DFT results

Compound  Symmetry  Method  Magnetic moment [μB per atom]
Fe<sub>13</sub>Ga<sub>9</sub>  C2/m  DFT-r2SCAN  1.5
LiO<sub>8</sub>V<sub>3</sub>Zn<sub>2</sub>  C2/c  r2SCAN+U  0.0
Ti<sub>2</sub>Y  Cmcm  DFT-r2SCAN  0.0
O<sub>9</sub>S<sub>3</sub>V  Cc  r2SCAN+U  0.0
Mn<sub>2</sub>Pd<sub>3</sub>Pt<sub>3</sub>  Pmmm  DFT-r2SCAN  0.0
La3CoGe3  C2/m  DFT-r2SCAN  0.0
AgCsF<sub>4</sub>Rb  Cmcm  DFT-r2SCAN  0.1
Ag3CeCl8  #166  r2SCAN+rVV10  0.1